{"formula": "electron-induced breakup of a free Hf(SiCl3)Cl3 molecule into structurally rearranged Hf(SiCl3)Cl2⁺, a neutral chlorine atom and 2 outgoing electrons", "xc": "ωB97M-V//ωB97X-D3(BJ)", "remark": "not checked against measurements", "thermochemical threshold at 0 K [eV]": 11.48}
{"formula": "cubic Ir", "sg": "Fm-3m, no. 225", "case": "unsupported (110) film with a thickness of 1.09 nm, made, 8 monolayers", "xc": "r²SCAN", "remark": "not checked against measurements; magnetic here, unlike the bulk, perhaps spuriously", "excess energy with respect to bulk at 0 K [eV per atom]": 0.504, "(E − E_bulk)/A at 0 K (A the nominal surface area) [J/m^2]": 3.08}
{"formula": "gas-phase reaction InCl2(NiPr2) → InCl2(NHiPr) + propene", "xc": "ωB97M-V//PBE0-D3(BJ)", "remark": "not checked against measurements", "one-step enthalpy of the transition state relative to the reactants at 298 K [kJ/mol]": 274.5, "ΔG^‡ for one step at 298 K, 1 bar [kJ/mol]": 275, "ΔG^‡ for one step at 500 K, 1 bar [kJ/mol]": 275, "ΔG^‡ for one step at 700 K, 1 bar [kJ/mol]": 275}
{"formula": "dissociation of adsorbed AlH2(Me-amd) into adsorbed AlH2 and adsorbed Me-amd on Al/Sc-terminated Al3Sc(111)", "case": "Me-amd: N,N'-dimethylacetamidinate", "xc": "RPBE//rev-vdW-DF2", "remark": "DFT didn't follow the whole path; the top lies below the separated reactants or products", "ETS relative to the gas-phase reactant [eV]": 0.07}